Computed values

rev-vdW-DF2 run on solid Al2(C6H14NO)2(Me)4 (C6H14NO has SMILES CNCC(C)(C)C[O-]), molecular crystal, space group P21/c, 2 formula units per primitive cell finished: mean distance between bonded aluminum and oxygen atoms = 1.919 Å, mean distance between bonded aluminum and carbon atoms = 2.009 Å, mean distance between bonded aluminum and nitrogen atoms = 2.194 Å, minimum intermolecular C–H distance = 2.46 Å, shortest intermolecular H···H distance = 2.04 Å, minimum intermolecular N–H distance = 2.83 Å
rev-vdW-DF2 run on solid Al(C11H13N2O)(Me)2 (C11H13N2O has SMILES CC([O-])=CC(C)=NCc1ccccn1), molecular crystal, space group Pnma, 4 formula units per primitive cell finished: mean distance between bonded aluminum and oxygen atoms = 1.911 Å, mean distance between bonded aluminum and nitrogen atoms = 2.068 Å, mean distance between bonded aluminum and carbon atoms = 2.001 Å, minimum intermolecular C–H distance = 2.60 Å, shortest intermolecular H···H distance = 2.10 Å, minimum intermolecular O–H distance = 2.53 Å